First-principles data

We ran optB86b-vdW on r²SCAN geometries on vacancy-assisted Fe migration in TiC in No. 225 (substitutional on the Ti site, paired with a Ti vacancy, chemical potentials limited by the elemental phases or spontaneous vacancy formation, competing compounds neglected) (remark: the same calculation in r2SCAN missed its lab check; an upper bound; a lower path may be missing; diffusion in real samples may be far faster) and found that its Ti-rich activation energy for diffusion via equilibrium vacancies is 10.58 eV and its C-rich activation energy for diffusion via equilibrium vacancies is 9.72 eV.

When Sb migration by the vacancy mechanism in Ru2Al3 in I4/mmm (starting from Sb on Ru's site and a vacancy of Ru, whose lowest pair has Sb moved to Al's site, rich limits set by the pure elements or spontaneous vacancies, ignoring other compounds) is calculated with optB86b-vdW on r²SCAN geometries (remark: the same calculation in r2SCAN missed its lab check; an upper bound; diffusion in real samples may be far faster), the Ru-rich activation energy for diffusion via equilibrium vacancies is 5.23 eV and the Al-rich activation energy for diffusion via equilibrium vacancies is 3.56 eV.

We ran r2SCAN meta-GGA on vacancy-assisted Co migration in Al in No. 225 (replacing aluminum, with an aluminum-site vacancy as its partner) (remark: this method missed its lab check on differences between solutes) and found that its E_a for diffusion, equilibrium c_v is 2.07 eV and its activation energy of diffusion at a fixed vacancy concentration is 1.34 eV.

When vacancy-assisted Bi migration in TiAl3 in No. 139 (substitutional on the Al site, paired with an Al vacancy, chemical potentials limited by the elemental phases or spontaneous vacancy formation, competing compounds neglected) is calculated with RPBE on r²SCAN geometries (remark: the same calculation in r2SCAN missed its lab check; an upper bound; diffusion in real samples may be far faster), the Ti-rich activation energy for diffusion via equilibrium vacancies is 2.24 eV and the Al-rich activation energy for diffusion via equilibrium vacancies is 2.76 eV.

We ran PBEsol on r²SCAN geometries on vacancy-assisted Pt migration in ScAl in No. 221 (substitutional on the Sc site, paired with a Sc vacancy, chemical potentials limited by the elemental phases or spontaneous vacancy formation, competing compounds neglected) (remark: the same calculation in r2SCAN missed its lab check; the whole cell distorts, so it may depend on the cell's size; may not be converged with the cell's size; an upper bound; diffusion in real samples may be far faster) and found that its Sc-rich activation energy for diffusion via equilibrium vacancies is 2.28 eV and its Al-rich activation energy for diffusion via equilibrium vacancies is 1.35 eV.

We ran RPBE on r²SCAN geometries on vacancy-assisted Y migration in Mo2C in No. 60 (substituting for Mo, with an Mo vacancy partner, cell setting a < c < b, rich conditions bounded by the elemental phases or by spontaneous vacancy formation, other compounds neglected) (remark: the same calculation in r2SCAN missed its lab check; diffusion in real samples may be far faster) and found that its Mo-rich activation energy for diffusion via equilibrium vacancies is 4.83 eV and its C-rich activation energy for diffusion via equilibrium vacancies is 4.55 eV.

When vacancy-assisted Si migration in VN in No. 187 (substitutional on the V site, paired with a V vacancy, chemical potentials limited by the elemental phases or spontaneous vacancy formation, competing compounds neglected) is calculated with PBEsol on r²SCAN geometries (remark: the same calculation in r2SCAN missed its lab check; a structure wasn't relaxed in its final electronic state; diffusion in real samples may be far faster), the V-rich activation energy for diffusion via equilibrium vacancies is 7.02 eV and the N-rich activation energy for diffusion via equilibrium vacancies is 4.26 eV.

We ran optB86b-vdW on r²SCAN geometries on vacancy-assisted Sb migration in ZrC in No. 225 (substitutional on the Zr site, paired with a Zr vacancy, chemical potentials limited by the elemental phases or spontaneous vacancy formation, competing compounds neglected) (remark: the same calculation in r2SCAN missed its lab check; a lower path may be missing; diffusion in real samples may be far faster) and found that its Zr-rich activation energy for diffusion via equilibrium vacancies is 10.24 eV and its C-rich activation energy for diffusion via equilibrium vacancies is 9.05 eV.

When Cd migration by the vacancy mechanism in Ti2CN in I41/amd (an ordered alloy, on Ti's site, paired with a vacancy of Ti) is calculated with r2SCAN meta-GGA (remark: this method missed its lab check; diffusion in real samples may be far faster), the activation energy of diffusion with equilibrium vacancies, referenced to bulk Ti is 9.82 eV.

When Pt migration by the vacancy mechanism in V2AlC in P63/mmc (on Al's site, paired with a vacancy of Al) is calculated with r2SCAN meta-GGA (remark: this method missed its lab check; diffusion in real samples may be far faster), the activation energy of diffusion with equilibrium vacancies, referenced to bulk Al is 3.98 eV.

When Cd migration by the vacancy mechanism in NiAl in Pm-3m (on Al's site, paired with a vacancy of Al, rich limits set by the pure elements or spontaneous vacancies, ignoring other compounds) is calculated with PBEsol on r²SCAN geometries (remark: the same calculation in r2SCAN missed its lab check; an upper bound; diffusion in real samples may be far faster), the Ni-rich activation energy for diffusion via equilibrium vacancies is 2.77 eV and the Al-rich activation energy for diffusion via equilibrium vacancies is 3.88 eV.

We ran optB86b-vdW on r²SCAN geometries on vacancy-assisted Ag migration in TiTaN2 in No. 141 (atomically ordered alloy, impurity substituting for nitrogen and paired with a vacant nitrogen site) (remark: the same calculation in r2SCAN missed its lab check; diffusion in real samples may be far faster) and found that its activation energy for diffusion including the vacancy formation energy relative to N2 is 4.70 eV.